Calculated properties

[ωB97M-V//ωB97X-D3(BJ)] gas-phase dissociation Sn(O2CH)⁻ (rearranged) → Sn⁻ + O2CH (remark: not checked against measurements): dissociation energy (T = 0 K) = 3.96 eV
[PBE0-D3(BJ)//ωB97X-D3(BJ)] gas-phase negative ion formation via e⁻ + CF3OO → CF3O⁻ + O, parent molecule: trifluoromethylperoxyl radical (remark: not checked against measurements): thermochemical onset at 0 K = -1.70 eV
[rev-vdW-DF2 on r2SCAN+rVV10 geometries] Al2SiO5 glass, reaction Si-O + H2O → Si-OH + H-O of one molecule with one Si-O bond, lowest found in a search over such bonds (remark: the same calculation in r2SCAN+rVV10 missed its lab check on reaction energies; a learned potential made the glass; the search is unsure in glasses with a metal): energy change on reaction, starting from the free gas and the gas-free glass (negative when favoured) = -0.83 eV
[RPBE//r2SCAN+rVV10] hydrogen-passivated silicon (110) surface outside the reaction site, reaction AsH3(g) → AsH2* + H* (dissociative adsorption) at two bonded surface atoms (bare Si and bare Si), 1.25 nm² cell (remark: r2SCAN+rVV10 missed its lab check on barriers): activation energy from the adsorbed state = 0.44 eV, ΔETS with reactants at infinite separation as reference = 0.25 eV, energy barrier of the reverse step = 2.08 eV
[LAK on r2SCAN geometries] amorphous ternary oxide containing indium and gallium in a mole ratio of 3 to 1, O atom (bonded to 2 In and 1 Ga at 1.92 to 2.14 Å), defect-free, quenched sample 4 (remark: such values missed their lab check; a learned potential made the glass): ¹⁷O quadrupole coupling C_Q (eQV_zz/h) = 5.30 MHz
[rev-vdW-DF2] Al(CH3CH(CH2)CH3)Cl2 fragment on the aluminum/Ni-terminated NiAl(110) surface (remark: this method missed its lab check on binding energies): harmonic ΔG_ads at 200 °C, 10 Pa = -0.39 eV, harmonic ΔG_ads at 300 °C, 10 Pa = -0.11 eV, harmonic ΔG_ads at 400 °C, 10 Pa = 0.17 eV
[LAK + defect scattering theory] TiSi2 in Fddd, Nb on Si's site, with a the shortest axis and c the longest (remark: not checked against measurements): orientationally averaged specific residual resistivity (dilute limit) = 29.1 μΩ cm per at.%
[r2SCAN with semicore states] amorphous ternary oxide containing indium and zinc in a mole ratio of 1 to 5, O atom (bonded to 1 In and 3 Zn at 1.92 to 2.10 Å), defect-free, quenched sample 2 (remark: such values missed their lab check; a learned potential made the glass): ¹⁷O quadrupole coupling C_Q (eQV_zz/h) = -1.54 MHz
[a mean-field microkinetic model on optB88-vdW//rev-vdW-DF2 (worse than guessing on published processes)] thermal ALD recipe for Ru on Ru(0001) (pulse order: CpRu(CO)2C2H5, CH3CH2I, H2), doses: 10 Pa for 2 s then 100 Pa for 10 s then 100 Pa for 10 s, with 5 s purges (remark: this model missed its lab check; the model has no sink for the precursor's carbon, so any that stays limits growth; no growth of Ru, with solid C favoured; that may be false, as this functional puts deposition too far uphill): net growth per cycle (GPC) of Ru at 200 °C = 0.00 atoms/nm², net growth per cycle (GPC) of Ru at 300 °C = 0.00 atoms/nm²
[r2SCAN+rVV10] MoCl5 on 2×1-reconstructed Si0.5Ge0.5(100) with both atoms of each dimer capped by one H, coverage 0.82 per nm², intact (remark: one random arrangement of the alloy; a bond of the surface opens): shortest bond length between an Mo atom of the adsorbate and an Ge atom of the surface = 2.63 Å, shortest bond length between an Cl atom of the adsorbate and an Ge atom of the surface = 2.35 Å, largest adsorption-induced change in Mo-Cl bond length = 0.329 Å
[RPBE//rev-vdW-DF2] CH3C adsorbed on Rh(211) (remark: the same calculation in rev-vdW-DF2 missed its lab check): energy of formation from CH4(g) and H2(g) = 1.58 eV
[B3LYP-D4/C-PCM] second intermediate in the aqueous cleavage of the Si-N bond of Si(NHSiH3)2(OH)-NHSiH3 (a cluster model of silicon nitride) by H3PO4 with H3O⁺, 3 further explicit waters, etchant at 1 mol/L, its parts already together, associative path; at this point: adduct: distance between the central Si and the leaving N = 2.021 Å
[PBEsol Born charges] hydroxylated α-Al2O3(0001), with 15.3 bridging OH per nm², cell's unreacted O-H bonds (16, held in place) around the step O-H* + Hf(OMe)4 → O-Hf(OMe)3* + MeOH, 1.4 nm² cell (remark: not checked against measurements; rough, from few k-points): summed IR stretch intensity (before the step, E ⊥ surface) = 101 km/mol
[LAK on r2SCAN geometries] InGaZnO4 in the amorphous phase, O atom (bonded to 1 In, 1 Ga and 1 Zn at 1.79 to 2.09 Å), defect-free, quenched sample 1 (remark: such values missed their lab check; a learned potential made the glass): ¹⁷O quadrupole coupling C_Q (eQV_zz/h) = 4.58 MHz
[PBE0-D3(BJ)//ωB97X-D3(BJ)] polar dissociation of an isolated GaFBr molecule to GaBr⁺ and F⁻ by electron impact (remark: not checked against measurements): thermochemical onset at 0 K = 9.41 eV
[r2SCAN] a Si dangling bond (backed by two C and one N) near the interface of nitrided SiO2 on 4H-SiC(11-20), 0.6 Å into the 4H-SiC from interface 1, total charge 0, reaction: Si-H → bare Si + H on a nearby anion (remark: one path at one site in one model; the products have a lower arrangement; only H's modes are counted; the same calculation in HSE06 missed its lab check): forward-barrier shift from zero-point motion with hydrogen = -0.074 eV, zero-point energy contribution to the forward reaction barrier for deuterium = -0.053 eV, zero-point contribution to the barrier of the back reaction with hydrogen = -0.164 eV, zero-point correction to the reverse barrier with deuterium = -0.116 eV, ZPE(final state) − ZPE(initial state), H isotope = 0.090 eV, ZPE correction to ΔE_rxn with D in place of H = 0.064 eV
[r2SCAN+rVV10] 2-atom iridium nucleus on the clean AlN(10-10) surface, lowest heaped or upright form: shortest Ir-Ir bond length in the cluster = 2.27 Å, min. distance to a surface nitrogen atom = 2.22 Å, total Bader charge of the cluster = -0.54 e, ms of the cluster (Hirshfeld, net) = 2.0 μB, cluster–support adhesion energy, E_adh (gas-phase cluster fixed in the adsorbed geometry as reference, positive for binding) = 4.07 eV
[r2SCAN with semicore states] amorphous In-Ga oxide (In:Ga = 2:1), O atom (bonded to 2 In and 2 Ga at 1.90 to 2.29 Å), defect-free, quenched sample 2 (remark: such values missed their lab check; a learned potential made the glass): ¹⁷O quadrupole coupling C_Q (eQV_zz/h) = 3.29 MHz
[r2SCAN + spin-orbit coupling + Boltzmann transport with a constant relaxation time] YPdGa in Pnma, r2SCAN structure, axes b < a < c (remark: the same calculation in r2SCAN missed its lab check on Hall coefficients for a constant mean free path): normal Hall coefficient at 295 K (low field along a, negative for n-type conduction) = -1.22 ×10⁻¹⁰ m³/C, ordinary Hall coefficient for B ∥ b and ωcτ ≪ 1 at 295 K (RH < 0 for electrons) = -3.51 ×10⁻¹⁰ m³/C, ordinary part of the weak-field Hall coefficient at 295 K for H//c (RH < 0 if electron-like) = -0.423 ×10⁻¹⁰ m³/C, direction-averaged ordinary low-field Hall coefficient RH at 295 K (negative for electrons) = -1.72 ×10⁻¹⁰ m³/C
[PBE0-D3(BJ) on r2SCAN+rVV10 geometries] amorphous silicon nitride with 20 at.% incorporated H (SiN:H, simulated as Si44N62H26), reaction Si-H + HF → Si-F + H2 of one molecule with one Si-H bond, at one 1.47 Å bond picked as typical, with the attacked Si bonded to H at 1.47, N at 1.72, N at 1.75 and N at 1.85 Å, and the leaving H to 1 Si (remark: not checked against measurements; the glass is a bond-switching model; other bonds change too): pre-reaction complex (PRC) formation energy from the free gas molecule and the empty glass host = -0.10 eV
[HSE06 on r2SCAN geometries] amorphous In-Ga-Zn oxide (In:Ga:Zn = 2:3:1), O atom (bonded to 1 In, 1 Ga and 1 Zn; to 1 In, 2 Ga and 1 Zn without the defect; 3.85 Å from the defect) at interstitial H (charge -1; as a hydroxyl; nearest metals Ga at 2.5 Å, Ga at 2.6 Å, Ga at 2.6 Å, In at 2.9 Å and In at 2.9 Å) (remark: such values missed their lab check; a learned potential made the glass; it may ionize in a larger cell; metals trap two of the electrons, and in HSE06 such forms are almost never as stable as charge +1; the sign means little, as η is near 1): ¹⁷O quadrupole coupling C_Q (eQV_zz/h) = -5.25 MHz
[binary-encounter-Bethe (BEB) theory on Hartree-Fock orbitals with an ωB97M-V threshold] gaseous BH(NMe3), name: hydrido(trimethylamine)boron (remark: not checked against measurements; a ground state's spin is unsure): 8 eV total electron ionisation (EI) cross-section = 0.994 Å², 10 eV total electron ionisation (EI) cross-section = 1.95 Å², 12 eV total electron ionisation (EI) cross-section = 2.68 Å², 15 eV total electron ionisation (EI) cross-section = 3.67 Å², 20 eV total electron ionisation (EI) cross-section = 6.15 Å², 30 eV total electron ionisation (EI) cross-section = 10.1 Å²
[ωB97M-V//ωB97X-D3(BJ)] gas-phase elimination of an atomic chlorine anion from AlCl2Br⁻ to leave AlClBr (remark: not checked against measurements): dissociation energy (T = 0 K) = 2.70 eV
[ωB97X-D3(BJ)] gaseous CF3C≡CF⁻, doublet, anion of: tetrafluoropropyne: E_ZPE = 0.643 eV, lowest normal-mode frequency (harmonic) = 48 cm⁻¹, highest harmonic vibrational frequency = 1771 cm⁻¹
[r2SCAN+rVV10] pristine Mo(110), Al atom (in C2H6Al; bonded to 2 C, and to 3 Mo of the surface) of the adsorbed product of the step AlMe3 → AlMe2* + Me*, coverage 0.89 per nm² (remark: the product may have lower forms): smallest bond length d(Al–C) = 1.96 Å, longest Al–C bond = 2.10 Å, d_min(Al_ads–Mo_surf) = 2.71 Å, d_max(Al–Mo) to the surface = 2.77 Å, vertical position with respect to the top non-H surface atom prior to adsorption = 2.1 Å
[r2SCAN+rVV10] amorphous Si3N4 with 4.3×10¹⁴ cm⁻² NH2 and 4.3×10¹⁴ cm⁻² NH, dicarbonyl(methylcyclopentadienyl)(nitrosyl)molybdenum adsorbed on a full inhibitor layer of acetic acid (bound by AcOH + NH2* → C2H3O2* + NH3; 4.3 per nm²), 1.16 nm² cell (remark: one patch of a glass that a learned potential made; the slab has a lower form): minimum interatomic distance between O of the adsorbed molecule and H of the inhibitor layer = 2.41 Å, precursor Mo height relative to the top of the undisturbed layer (highest heavy atom) = 1.5 Å, net Bader charge on the adsorbed molecule = 0.01 e
[PBEsol] tetragonal (P42/nmc) ZrO2 doped with 12.5 at.% Ce (cation basis), clamped to the polar phase's (001) plane at +2% biaxial strain, in its own lowest orientation, one quasi-random Zr28Ce4O64 cell (remark: not checked against measurements; the tetragonal cell is distorted, and is tetragonal only on average): shortest axis of the pseudocubic unit cell = 5.171 Å, middle pseudocubic lattice parameter = 5.204 Å, largest of the three pseudocubic cell lengths = 5.395 Å
[B3LYP-D4/C-PCM] fifth transition state in the aqueous cleavage of the Si-N bond of Si(NH2)2-NH in the ring Si(NH2)2NH(SiH2NH) (a cluster model of silicon nitride) by acid hydrolysis with H3O⁺, 3 further explicit waters, etchant at 1 mol/L, associative path; at this point: Si-N breaks: distance between the central Si and the leaving N = 2.406 Å, magnitude of the imaginary frequency ν‡ = 119 cm⁻¹
[RPBE on rescaled rev-vdW-DF2 geometries] B substituting for one Ti atom at a depth of 3.8 Å in Si/Ti-terminated Ti5Si3(0001), B relaxes off the site (remark: the same calculation in rev-vdW-DF2 missed its lab check on pure metals): E_subst for B replacing Ti, with μ(B) = E(BH3, gas) − (3/2)E(H2, gas) and μ(Ti) = E(solid Ti) per atom = 2.16 eV
[r2SCAN] asymmetric 61.9° grain boundary (1 -5 5)/(-7 -1 1) (Σ17) in L12 Al3Li: largest interstitial site radius, center to nearest nucleus = 2.35 Å
[HSE06] wurtzite GaN with Be on 2.08% of the cation sites and O on 2.08% of the anion sites, stress-free, one quasi-random Ga47BeN47O cell (remark: not checked against measurements): a = 3.180 Å, lattice constant c = 5.164 Å
[r2SCAN] amorphous In-Ga-Zn oxide (In:Ga:Zn = 4:1:1), In atom (with a share of the trapped electrons; neighbours O at 2.07, 2.21, 2.24 and 2.33 Å; nearest metal In at 2.84 Å; 2.47 Å from the defect) at interstitial H (charge -1; as a hydroxyl; nearest metals In at 2.4 Å, In at 2.5 Å, In at 2.8 Å, In at 2.9 Å and In at 2.9 Å) (remark: a learned potential made the glass; it may ionize in a larger cell; metals trap two of the electrons, and in HSE06 such forms are almost never as stable as charge +1; includes a lasting rearrangement of the glass): sphere-projected s population difference for the same atom (defective minus defect-free) = 0.10